## ordered Cd0.5Zn0.5S in P3m1, trigonal
PET-OMat-S (machine-learned potential) results
volume: 23 Å³/atom